First-principles data

gas-phase dissociative ionization e⁻ + GeMe2Br2 → GeMeBr2 + CH3⁺ + 2 e⁻
functional: PBE0-D3(BJ)//ωB97X-D3(BJ)
remark: not checked against measurements
thermochemical threshold energy at 0 K: 13.18 eV

dissociative electron attachment to gas-phase SiF<sub>3</sub>(OCH<sub>2</sub>CF<sub>3</sub>) yielding F⁻ and SiF<sub>2</sub>(OCH<sub>2</sub>CF<sub>3</sub>)
functional: ωB97M-V//ωB97X-D3(BJ)
remark: not checked against measurements
thermochemical threshold energy at 0 K: 3.68 eV

gas-phase dissociative ionization e⁻ + disilazane → NSi2H6 + H⁺ + 2 e⁻
functional: B2GP-PLYP-D3(BJ)//ωB97X-D3(BJ)
remark: not checked against measurements
thermochemical threshold energy at 0 K: 18.20 eV

gas-phase EI fragmentation pathway CoBr(CO)<sub>2</sub> + e⁻ → Co(CO)<sub>2</sub> + Br⁺ + 2e⁻
functional: B2GP-PLYP-D3(BJ)//ωB97X-D3(BJ)
remark: not checked against measurements; the double hybrid and the other functionals disagree; spin-contaminated
thermochemical threshold energy at 0 K: 14.14 eV

gas-phase dissociative electron attachment e⁻ + Co(CO)(NO)(NCMe) → Co(CO)(NCMe)⁻ + NO, NCMe: acetonitrile
functional: B2GP-PLYP-D3(BJ)//ωB97X-D3(BJ)
remark: not checked against measurements; a ground state's spin is unsure
thermochemical threshold energy at 0 K: 1.33 eV

the gas-phase dissociative ionization e⁻ + W(NtBu)(NMe2)2 → W(NtBu)(NMe2) + NMe2⁺ + 2 e⁻
functional: PBE0-D3(BJ)//ωB97X-D3(BJ)
remark: not checked against measurements; a ground state's spin is unsure; the ion is taken intact, though it has a lower isomer
thermochemical threshold energy at 0 K: 12.55 eV

gas-phase dissociative ionization e⁻ + HfCpF → HfF⁺ + Cp + 2 e⁻
functional: B2GP-PLYP-D3(BJ)//ωB97X-D3(BJ)
remark: not checked against measurements
thermochemical threshold energy at 0 K: 11.55 eV

gas-phase dissociative ionization e⁻ + SiF(NMe2) → Si(NMe2) + F⁺ + 2 e⁻
functional: B2GP-PLYP-D3(BJ)//ωB97X-D3(BJ)
remark: not checked against measurements
thermochemical threshold energy at 0 K: 23.64 eV

reaction AsOF(g) + e⁻ → AsF⁻(g) + O(g)
functional: B2GP-PLYP-D3(BJ)//ωB97X-D3(BJ)
remark: not checked against measurements
thermochemical threshold energy at 0 K: 4.57 eV

dissociative electron attachment to gas-phase NiHF yielding F⁻ and NiH
functional: CCSD(T)//ωB97X-D3(BJ)
remark: not checked against measurements
thermochemical threshold energy at 0 K: 1.04 eV

the gas-phase dissociative ionization e⁻ + Ge(OH) → Ge⁺ + OH + 2 e⁻
functional: r²SCAN-D4//ωB97X-D3(BJ)
remark: not checked against measurements
thermochemical threshold energy at 0 K: 12.18 eV

gas-phase dissociative ionization e⁻ + Mo(iPr)F5 → MoF5⁺ + iPr + 2 e⁻
functional: r²SCAN-D4//ωB97X-D3(BJ)
remark: not checked against measurements
thermochemical threshold energy at 0 K: 10.89 eV